Simulation summary

methylated amorphous SiO2 with 2.8 × 10¹⁴ Si-CH3/cm² and 1.4 × 10¹⁴ OH/cm² (SiOCH model), inhibitor layer of aniline (bound by aniline → C6H6N* + H*, opening a bond of the surface), in-plane cell area 1.45 nm² / rev-vdW-DF2//r²SCAN+rVV10 (remark: r2SCAN+rVV10 missed its lab check on layers' densities and losses; one patch of a glass that a learned potential made; sensitive to the site; the slab may have a lower form; this layer may not form) / saturation packing density, limited by available sites or by a loss of over 0.8 eV in energy gain relative to the first molecule: 4.1 molecules per nm²
amorphous Si3N4 with 4.3 NH2 and 4.3 NH per 100 Å² of surface, inhibitor layer of 1-octanethiol (bound by OctSH + NH2* → C8H17S* + NH3), in-plane cell area 1.16 nm² / ωB97M-V//r²SCAN+rVV10 (remark: r2SCAN+rVV10 missed its lab check on layers' densities and losses; one patch of a glass that a learned potential made; the slab has a lower form; this layer may not form) / saturation packing density, limited by available sites or by a loss of over 0.6 eV in energy gain relative to the first molecule: 3.4 molecules per nm²
amorphous Al2O3 with 7.2 OH per nm², inhibitor layer of HCOOH (bound by HCOOH + OH* → CHO2* + H2O), 1.11 nm² cell / rev-vdW-DF2//r²SCAN+rVV10 (remark: r2SCAN+rVV10 missed its lab check on layers' densities and losses; one patch of a glass that a learned potential made; sensitive to the site; the slab has a lower form) / saturation packing density, limited by available sites or by a loss of over 0.8 eV in energy gain relative to the first molecule: 4.5 molecules per nm²
clean Ru(0001), inhibitor layer of (3-aminopropyl)triethoxysilane (bound by APTES → SiC9H22NO3* + ½ H2), in-plane cell area 1.57 nm² / optB88-vdW//r²SCAN+rVV10 (remark: r2SCAN+rVV10 missed its lab check on layers' densities and losses) / saturation packing density, limited by available sites or by a loss of over 2.0 eV in energy gain relative to the first molecule: 1.3 molecules per nm²
bare Cu(111), inhibitor layer of pyridine (bound by pyridine → C5H4N* + ½ H2), 1.48 nm² cell / r²SCAN+rVV10 (remark: this method missed its lab check on layers' densities and losses; the full layer is unfavourable at 200 °C and 100 Pa) / saturation packing density, limited by available sites or by a loss of over 0.5 eV in energy gain relative to the first molecule: 4.7 molecules per nm²
clean W(110), inhibitor layer of benzaldehyde (bound by benzaldehyde → C7H5O* + ½ H2), in-plane cell area 1.48 nm² / RPBE//r²SCAN+rVV10 (remark: r2SCAN+rVV10 missed its lab check on layers' densities and losses) / saturation packing density, limited by available sites or by a loss of over 2.0 eV in energy gain relative to the first molecule: 2.0 molecules per nm²
clean TiN(100) surface, inhibitor layer of methoxytrimethylsilane (bound by SiMe3(OMe) → SiC4H11O* + ½ H2), in-plane cell area 1.78 nm² / optB88-vdW//r²SCAN+rVV10 (remark: r2SCAN+rVV10 missed its lab check on layers' densities and losses; its electronic state is in doubt; this layer may not form) / saturation packing density, limited by available sites or by a loss of over 0.5 eV in energy gain relative to the first molecule: 2.2 molecules per nm²
bare Mo(110), inhibitor layer of trimethylamine (bound by NMe3 → C3H8N* + ½ H2), 1.54 nm² cell / r²SCAN+rVV10 (remark: this method missed its lab check on layers' densities and losses; its electronic state is in doubt) / saturation packing density, limited by available sites or by a loss of over 1.1 eV in energy gain relative to the first molecule: 3.3 molecules per nm²
a-HfO2 slab with 6.7 surface OH per nm², inhibitor layer of acetic acid (bound by AcOH + OH* → C2H3O2* + H2O), in-plane cell area 1.19 nm² / ωB97M-V//r²SCAN+rVV10 (remark: r2SCAN+rVV10 missed its lab check on layers' densities and losses; one patch of a glass that a learned potential made) / saturation packing density, limited by available sites or by a loss of over 1.0 eV in energy gain relative to the first molecule: 6.7 molecules per nm²
hydroxylated hexagonal La2O3(0001), with 10.0 OH per nm², inhibitor layer of aniline (bound by aniline + OH* → C6H6N* + H2O), 1.20 nm² cell / HSE06-D3(BJ)//r²SCAN+rVV10 (remark: r2SCAN+rVV10 missed its lab check on layers' densities and losses; sensitive to the site; the full layer is unfavourable at 200 °C and 100 Pa; the slab has a lower form) / saturation packing density, limited by available sites or by a loss of over 0.6 eV in energy gain relative to the first molecule: 3.3 molecules per nm²